transition-state theory on HSE06-D3(BJ)//r2SCAN+rVV10 with a ωB97M-V cluster correction gives the etch step (*O)3Si(OCH3) + H2O(g) → (*O)3Si(OH) + CH3OH(g) (H2O replacing OCH3) on α-cristobalite SiO2(101) with 4.9 OCH3 per nm² (1.63 nm² cell) (remark: r2SCAN+rVV10 missed its lab check on barriers) a common logarithm of the rate in s⁻¹ per empty site for crossing the barrier from the gas at 1 Torr and 25 °C of -18.1, a common logarithm of the rate in s⁻¹ per empty site for crossing the barrier from the gas at 1 Torr and 250 °C of -9.6, a common logarithm of the rate in s⁻¹ per empty site for crossing the barrier from the gas at 1 Torr and 600 °C of -5.0, a log10 of the rate constant in s⁻¹ for passage from the adsorbed state through the TS at 25 °C of -14.6, a log10 of the rate constant in s⁻¹ for passage from the adsorbed state through the TS at 250 °C of -3.7 and a log10 of the rate constant in s⁻¹ for passage from the adsorbed state through the TS at 600 °C of 2.1.

transition-state theory on HSE06-D3(BJ)//r2SCAN+rVV10 predicts that the reaction Si-H* + InCl3 → Si-InCl2* + HCl (ligand exchange on a hydrogen-ended surface) on dimerized silicon (100)-(2×1) with one Si–H bond per dimer atom (computational cell spanning 1.18 nm^2) (remark: not checked against measurements; a higher saddle may lie on the way; other bonds change too) has a log_10 r for barrier crossing from the gas phase (r in s⁻¹ per unoccupied site, p = 1 Torr, T = 100 °C) of -0.7, a log_10 r for barrier crossing from the gas phase (r in s⁻¹ per unoccupied site, p = 1 Torr, T = 200 °C) of -0.2, a log_10 r for barrier crossing from the gas phase (r in s⁻¹ per unoccupied site, p = 1 Torr, T = 300 °C) of 0.1, a log_10 r for barrier crossing from the gas phase (r in s⁻¹ per unoccupied site, p = 1 Torr, T = 400 °C) of 0.4, a lg(k/s⁻¹) for passage over the barrier from the adsorbed state at 100 °C of -0.7 and a lg(k/s⁻¹) for passage over the barrier from the adsorbed state at 200 °C of 2.2.

transition-state theory on rev-vdW-DF2//r2SCAN+rVV10 predicts that the reaction Ge2H6(g) → Ge2H5* + H* (dissociative adsorption; Ge2H5 goes to the Ge adatom and H to the Ge rest atom) at an adatom and the nearest rest atom (bare Ge and bare Ge) on adatom-reconstructed clean Ge(111)-2×2 (1.66 nm² simulation cell) (remark: r2SCAN+rVV10 missed its lab check on barriers; a lower path may exist) has a lg(r/s⁻¹) per free surface site, gas → TS, 1 Torr, 300 °C of -2.9, a lg(r/s⁻¹) per free surface site, gas → TS, 1 Torr, 400 °C of -2.1, a lg(r/s⁻¹) per free surface site, gas → TS, 1 Torr, 500 °C of -1.5, a common logarithm of the rate constant in s⁻¹ for the adsorbed reactant to cross the barrier at 300 °C of 4.9, a common logarithm of the rate constant in s⁻¹ for the adsorbed reactant to cross the barrier at 400 °C of 6.0 and a common logarithm of the rate constant in s⁻¹ for the adsorbed reactant to cross the barrier at 500 °C of 6.8.